Formula	System	Method	Remark	Result
scandium-doped ZrO2 in the polar Pca2_1 phase, Sc on 12.5% of cation sites with compensating V_O on 3.12% of O sites	epitaxially strained to the (001) plane of the polar phase at -2% biaxial strain, in its own lowest-energy orientation, single Zr28Sc4O62 SQS	DFT (r2SCAN)	not checked against measurements	pseudocubic short-axis length 4.972 angstrom; intermediate pseudocubic lattice constant 5.146 angstrom; largest pseudocubic lattice parameter 5.285 angstrom
aluminium nitride	nitrogen monovacancy next to a lithium dopant on an aluminum site (V_N–Li_Al), q = +1	DFT (r2SCAN)	-	mean Bader charge on 3 N atoms at 2.4 Å from the defect centre -2.35 e; mean Bader charge on the 2 Al atoms in the lower-valued of 2 groups at 2.9 Å from the defect centre 2.32 e; Bader charge on a single Al atom at 2.9 Å from the defect centre, the higher of 2 distinct values there 2.40 e; Bader effective charge of an individual Al atom at a distance of 3.1 Å from the defect center 2.36 e; mean Bader charge on 2 Al atoms at 3.2 Å from the defect centre 2.40 e; mean Bader charge on 2 N atoms at 3.3 Å from the defect centre -2.40 e